Calculated properties

1. HfZrGe2O8 in I-4, neutral Ge vacancy (site 1 of 2), 24-atom cell: PBE (remark: doubtful) highest spin moment of any atom 0.660 μB